DFT results

scandium zinc silicide Sc4Zn3Si [R-3m], (10-10) surface plane, 4.0 Å thick by GGA-PBEsol => near-Fermi-level density of states (DOS, window half-width ≈ 0.2 eV) 0.989 states/eV per atom
silver germanide Ag8Ge [I4/mmm] by DFT-LDA => near-Fermi-level density of states (DOS, window half-width ≈ 0.2 eV) 0.249 states/eV per atom
Sc2SiSe [R-3m] by vdW-DF2 => near-Fermi-level density of states (DOS, window half-width ≈ 0.2 eV) 0.207 states/eV per atom, ⟨v_F⟩ 5.039 10⁵ m/s
Ta-Nb-Ni compound Ta5Nb2Ni6 [R-3m], (10-11) surface plane, 4.2 Å thick by HISS => near-Fermi-level density of states (DOS, window half-width ≈ 0.2 eV) 0.669 states/eV per atom
hafnium zirconium niobium nitride Hf2ZrNbN3 [R3m], (11-20) surface plane, 4.8 Å thick by GGA-PBEsol => near-Fermi-level density of states (DOS, window half-width ≈ 0.2 eV) 0.691 states/eV per atom
Mo-Cu compound MoCu4 [I4/mmm], (110) surface plane, 5.4 Å thick by DFT-LDA => near-Fermi-level density of states (DOS, window half-width ≈ 0.2 eV) 0.756 states/eV per atom
Mg-Ti-Au-Ag compound MgTiAuAg [F-43m] by r²SCAN => near-Fermi-level density of states (DOS, window half-width ≈ 0.2 eV) 0.571 states/eV per atom, ⟨v_F⟩ 3.841 10⁵ m/s
NbWMo2 [Immm] by GGA-PBEsol => near-Fermi-level density of states (DOS, window half-width ≈ 0.2 eV) 0.451 states/eV per atom, ⟨v_F⟩ 7.656 10⁵ m/s, shear modulus (VRH average) 117.3 GPa, isotropic Young's modulus in the Voigt–Reuss–Hill (VRH) scheme 306.7 GPa, Hill-averaged Poisson ratio 0.307, longitudinal wave velocity of the polycrystalline aggregate 5.868 km s⁻¹
iron arsenide FeAs4 [C2/m], (001) surface plane, 18.6 Å thick by HSE => near-Fermi-level density of states (DOS, window half-width ≈ 0.2 eV) 0.147 states/eV per atom
AuCu I, (101) surface plane, 15.5 Å thick by HSE (remark: doubtful) => near-Fermi-level density of states (DOS, window half-width ≈ 0.2 eV) 0.245 states/eV per atom
Mg2Rh, (110) film, about 11 Å thick, with Ti for the outermost Mg by GGA-PBEsol => near-Fermi-level density of states (DOS, window half-width ≈ 0.2 eV) 0.795 states/eV per atom
rock-salt yttrium monosulphide [Fm-3m], (001) surface plane, 8.2 Å thick by mBEEF => near-Fermi-level density of states (DOS, window half-width ≈ 0.2 eV) 0.320 states/eV per atom